Q: What does r2SCAN+U give for VCr₂O₆ (space group #8)?
A: The calculated density is 4.77 g/cm³ and the D(EF) is 0.151 per eV per atom.

Q: What does DFT (r2SCAN) give for Fe₇As₁₇ (space group #12)?
A: The computed energy band gap is 0.00 eV.

Task: estimate the PET-MAD, harmonic, on a structure that the potential relaxed and DFT didn't result for InCu₅Te₄ (space group #156).
Answer: lowest Γ-point optical phonon frequency from a machine-learned potential (negative if imaginary) -12 1/cm, highest Γ-point phonon frequency without LO-TO splitting (machine-learning potential) 203 1/cm, lowest phonon frequency at cell-doubling wavevectors from a machine-learning potential (negative if imaginary) -42 1/cm, largest imaginary phonon frequency from a machine-learning potential (given as negative, 0 if none) -42 1/cm and maximum phonon frequency (machine-learning potential) 207 1/cm

Q: What does DFT (r2SCAN) give for MoCdN₂ (space group #194)?
A: The rigidity modulus is 88 GPa and the Young modulus is 233 GPa.

Task: estimate the DFT (r2SCAN) result for BaCl₂F₇ (space group #1).
Answer: average volume per atom 16.7 Å³ per atom

Task: estimate the AFQMC on cohesion (against r2SCAN) result for AlGaO₃ (space group #161).
Answer: auxiliary-field quantum Monte Carlo correction to the cohesive energy 0.03 eV per atom

Task: estimate the r2SCAN+rVV10 result for Sc2GeSe5 (space group C2/c).
Answer: average volume per atom 24.0 Å³ per atom

Task: estimate the hybrid DFT (HSE06) result for NbHfMgLiO₆ (space group #146).
Answer: computed direct band gap 5.51 eV